HfN2Sc (P4/mmm), Ti atom occupying a Hf lattice site, substituted fraction x = 1/8 by r2SCAN+SOC (remark: doubtful: it includes the strain energy of another functional's geometry) → substitution energy 0.26 eV
RhPd4 (R-3m) by r2SCAN+rVV10 → calculated band gap 0.00 eV
F4Tl2Zn(100) (I4/mmm), 4.1 Å thick by r2SCAN → calculated band gap 4.70 eV
Sn6Ge3Si (Cm), neutral Sn vacancy (site 2 of 6), 30-atom cell by HSEsol → density of states within about 0.4 eV of the Fermi level 0.214 states/eV per atom
Ag4Al5(100) (P-1), 8.1 Å thick by MS-B86bl (remark: doubtful: it includes the strain energy of another functional's geometry) → surface energy 1.03 J/m²
BrRhTe (P21/m), two-dimensional (2D) nanosheet, layer count 1 by HSE06+BSE → binding energy of the lowest direct exciton 0.445 eV, energy of the lowest bright exciton 1.088 eV
Ge5Se2Sn2Te5 (Cm), I atom occupying a Se lattice site (next to 6 Ge), substituted fraction x = 1/6 by WC → calculated widest gap near the Fermi level 0.343 eV, calculated gap between filled and empty levels 0.000 eV
La3Ni2RhSn3(10-10) (P-62m), 6.4 Å thick by HSE06 → density of states within about 0.2 eV of the Fermi level 0.453 states/eV per atom
Si4Ge3Sn (Cmm2), B substituting for Si (next to 1 Ge, 2 Si and 1 Sn), 1 in 16 by PBEsol (remark: doubtful) → substitution energy 0.60 eV
AlAu (P4/nmm) by r2SCAN → density of states within about 0.4 eV of the Fermi level 0.254 states/eV per atom
Al2CuIrRu2 (P4/mmm), Au atom occupying a Ru lattice site, substituted fraction x = 1/8 by BLYP → density of states within about 0.4 eV of the Fermi level 0.808 states/eV per atom
Al5Ni2RuTi2(101) (P4/mmm), 8.6 Å thick by r2SCAN → density of states within about 0.2 eV of the Fermi level 0.705 states/eV per atom
FeNiZr4 (I422) by r2SCAN → density of states within about 0.4 eV of the Fermi level 1.032 states/eV per atom
Sr5SSe4 (I4/mmm) by PBEsol → volume 29.2 Å³ per atom
Ag4Au7Pd (P-1), neutral vacant Ag site (next to 3 Ag and 9 Au), 24-site supercell by r2SCAN → mean outward shift of the defect site's first shell of neighbours -0.042 Å, largest shift of a host atom 0.084 Å
LaO2 (Immm), Zr atom occupying a La lattice site, substituted fraction x = 1/10 by r2SCAN → net spin moment of the cell 1 μB, largest spin moment on one atom 0.318 μB